First-principles data

| Compound | Space group | Case | Method | Result |
|---|---|---|---|---|
| SrAg4PdAl4Si4O18 | I41/amd | - | r²SCAN | net magnetic moment 0.00 μB/atom |
| trigonal Sr₃Ga₃Ge₂TaO₁₄ | P321, No. 150 | - | HSE06 | computed least direct gap 5.41 eV; computed band gap with spin-orbit coupling 5.33 eV |
| monoclinic Sr₂Al₄PoTe₇ | C2, No. 5 | carriers: holes | HSE06 | hole mass in HSE06, in the lightest direction 0.26 mₑ; hole mass in HSE06, in the heaviest direction 1.26 mₑ; assured density-of-states mass of the holes in HSE06 0.67 mₑ; complexity factor of the holes in HSE06 1.4; assured complexity factor of the holes in HSE06 1.4; least vertical distance from the holes' band to the next, near its edge, in HSE06 0.10 eV |
| SrTaSbO6 | P312 | - | HSE06 | computed band gap 4.79 eV |